{"compound": "Ruddlesden-Popper SnBa2O4", "system": "silver replacing tin (Ag_Sn), 1 of 5 replaced", "method": "DFT-PBEsol", "M_tot per cell [Bohr magnetons]": 1, "max. atomic spin moment ms [Bohr magnetons]": 0.306}
{"compound": "lithium iron tungsten oxide LiFeW2O8", "space_group": "C2/c", "system": "nickel replacing iron (Ni_Fe), 1 of 4 replaced", "method": "DFT-r2SCAN", "remark": "not the ground state; doubtful: two programs disagree under PBEsol", "ΔE_sub [eV]": 2.1}
{"compound": "tantalum tungsten vanadium sulfide Ta2WVS8", "space_group": "P3m1", "system": "phosphorus replacing sulfur (P_S) (site 6 of 8), 1 of 24 replaced", "method": "r²SCAN+D3(BJ)", "cell length a [Å]": 3.260, "c-axis length [Å]": 24.32, "average nearest-neighbor distance at the 3-coordinate dopant site [Å]": 2.421, "volume change per atom [%]": 0.026}
{"compound": "BaScAuS3", "space_group": "P21/m", "system": "neutral Au vacancy, 48-atom cell, from the pure elements", "method": "DFT-r2SCAN", "defect formation energy [eV]": -0.6}
{"compound": "copper tin tungsten selenide Cu6SnWSe8", "space_group": "F-43m", "system": "manganese replacing copper (Mn_Cu), 1 of 24 replaced", "method": "DFT-r2SCAN", "cell length a [Å]": 11.31, "average nearest-neighbor distance at the 4-coordinate dopant site [Å]": 2.496, "volume change per atom [%]": 0.408}
{"compound": "scandium vanadium oxide Sc2V3O8", "space_group": "C2/m", "method": "DFT-HSE06", "total magnetic moment per atom [Bohr magnetons per atom]": 0.4}
{"compound": "In5CuS4Se4", "space_group": "P-42m", "system": "neutral indium-site vacancy (V_In) (next to 2 S and 2 Se), calculated in a cell of 28 atoms", "method": "DFT-HSE06", "remark": "doubtful", "calculated largest eigenvalue gap in the neighborhood of the Fermi level [eV]": 0.559, "lab value": "In5CuS4Se4 (phase not stated): band gap = 1.3 eV (film, spray pyrolysis)"}
{"compound": "scheelite-type VYO4", "system": "gold replacing vanadium (Au_V), 1 of 4 replaced", "method": "DFT-HSE06", "remark": "doubtful: it includes the strain energy of another functional's geometry", "ΔE_sub [eV]": 13.4}
{"compound": "Mg2Zn3Te5", "space_group": "I-4m2", "system": "(100) surface, 6.6 Å film", "method": "DFT-PBEsol", "CBM depth below vacuum [eV]": 3.8}
{"compound": "copper arsenide Cu8As", "space_group": "I4/mmm", "system": "(110) facet, d_slab = 10.8 Å", "method": "MACE-MPA-0 (machine-learned potential)", "γ_surf [J m-2]": 1.6}
{"compound": "intermetallic Mg4Pd2Ag3", "space_group": "P-3m1", "system": "cadmium replacing magnesium (Cd_Mg) (next to 7 Ag, 4 Mg and 3 Pd), 1 of 16 replaced", "method": "DFT-HSE06", "density of states N(E) averaged over approximately EF ± 0.4 eV [states/eV per atom]": 0.300}
{"compound": "copper indium aluminum selenide Cu4In3AlSe8", "space_group": "P1", "system": "tin replacing indium (Sn_In) (site 3 of 3), 1 of 6 replaced", "method": "r²SCAN-L", "remark": "doubtful: it includes the strain energy of another functional's geometry", "ΔE_sub [eV]": 1.2}
{"compound": "Zn6GeO8", "space_group": "Fm-3m", "method": "MACE-MPA-0 (machine-learned potential)", "compression modulus [GPa]": 150}
{"compound": "SrAu3", "space_group": "R-3m", "system": "(11-20) surface, 4.7 Å film", "method": "r²SCAN+SOC", "work function Φ [eV]": 4.7}
{"compound": "MgGeSn2O6", "space_group": "R3", "system": "Ga substituting for Sn (site 2 of 2), 1 in 8", "method": "DFT-HSE06", "remark": "doubtful", "calculated largest eigenvalue gap in the neighborhood of the Fermi level [eV]": 1.316}
{"compound": "intermetallic Pt2Au", "space_group": "I4/mmm", "system": "(110) facet, d_slab = 5.9 Å", "method": "DFT-r2SCAN", "work function Φ [eV]": 5.6}
{"compound": "LuCa2SbO6", "space_group": "R-3", "method": "r²SCAN+D4", "electron effective mass m* [m₀]": 0.41}
{"compound": "strontium copper antimonide SrCuSb", "space_group": "P6_3/mmc", "system": "lutetium replacing strontium (Lu_Sr), 12.5% Lu-doped", "method": "DFT-r2SCAN", "density of states N(E) averaged over approximately EF ± 0.4 eV [states/eV per atom]": 0.334}
{"compound": "Sr4CaCdN2Bi2", "space_group": "P4/mmm", "method": "SevenNet-l3i5 (machine-learned potential)", "arithmetic mean of the Voigt and Reuss shear moduli [GPa]": 24.81, "Young's modulus E in the Hill approximation [GPa]": 62.97, "second-order elastic constant C11 [GPa]": 73.68, "second-order elastic constant C12 [GPa]": 19.37, "second-order elastic constant C13 [GPa]": 34.26, "second-order elastic constant C33 [GPa]": 94.06}
{"compound": "Hf2Zr3C5", "space_group": "C2/m", "system": "(100) surface, 9.5 Å film", "method": "HISS", "remark": "doubtful: it includes the strain energy of another functional's geometry", "γ_surf [J m-2]": 4.3}
{"compound": "Ga4Al3Sb7", "space_group": "R3", "system": "Zn substituting for Ga (site 2 of 2), 1 in 8", "method": "SOGGA", "ΔE_sub [eV]": 0.6}
{"compound": "Sc4ZrTaCo6", "space_group": "I4/mmm", "method": "MACE-MPA-0 (machine-learned potential)", "arithmetic mean of the Voigt and Reuss shear moduli [GPa]": 59.61, "Young's modulus E in the Hill approximation [GPa]": 154.9, "ω_max(Γ) of the simulation cell [cm^-1]": 254.9, "ΔH_mix relative to Sc2ZrCo3 (P4/mmm) and Sc2TaCo3 (P4/mmm) [meV per atom]": 5.138, "Poisson's ratio (Hill)": 0.299, "speed of sound (longitudinal, polycrystalline) [km/s]": 5.339}
{"compound": "calcium copper fluoride CaCuF5", "space_group": "C2/c", "system": "yttrium replacing calcium (Y_Ca), 1 of 4 replaced", "method": "MACE-MPA-0+D3(BJ) (machine-learned potential)", "remark": "not the ground state", "ΔE_sub [eV]": -3.7}
{"compound": "intermetallic HfCoAl2", "space_group": "Cmcm", "system": "(001) facet, d_slab = 16.5 Å", "method": "MACE-MPA-0 (machine-learned potential)", "γ_surf [J m-2]": 2.1}
{"compound": "intermetallic MoZn3", "space_group": "Pm-3m", "system": "(111) facet, d_slab = 6.6 Å", "method": "DFT-HSE06", "calculated bandgap energy [eV]": 0.0}
{"compound": "YH6Cu3O6Cl3", "space_group": "P-3m1", "system": "selenium replacing chlorine (Se_Cl) (14-fold site), 1 of 6 replaced", "method": "DFT-r2SCAN", "remark": "not the ground state", "cell length a [Å]": 6.767, "c-axis length [Å]": 5.694, "average nearest-neighbor distance at the 14-coordinate dopant site [Å]": 2.906, "volume change per atom [%]": 2.057}
{"compound": "MgCdSn8Te10", "space_group": "P4/m", "method": "DFT-HSE06", "remark": "doubtful: it includes the strain energy of another functional's geometry", "formation energy from the elements [eV per atom]": -0.3}
{"compound": "intermetallic Mg3Y2Sc", "space_group": "P4/mmm", "system": "(110) facet, d_slab = 5.2 Å", "method": "DFT (LDA)", "work function Φ [eV]": 3.0}
{"compound": "intermetallic Mg5Zn2In", "space_group": "Fmmm", "system": "neutral oxygen interstitial defect (O_i), calculated in a cell of 32 atoms", "method": "vdW-DF", "density of states N(E) averaged over approximately EF ± 0.4 eV [states/eV per atom]": 0.362}
{"compound": "GeSi5", "space_group": "R32", "method": "DFT (LDA)", "V/N [Å³ per atom]": 20}
{"compound": "intermetallic Ni3Sn2", "space_group": "R-3m", "system": "(10-11) facet, d_slab = 13.2 Å", "method": "DFT-HSE06", "remark": "doubtful: it includes the strain energy of another functional's geometry", "γ_surf [J m-2]": 1.3}
{"compound": "intermetallic Mg2Pd3Sn2", "space_group": "R3m", "system": "neutral magnesium-on-palladium antisite (Mg_Pd) (site 1 of 3), 28-site supercell, all Δμ = 0 relative to the elemental phases", "method": "DFT (LDA)", "remark": "doubtful: it includes the strain energy of another functional's geometry", "defect formation energy [eV]": 1.8}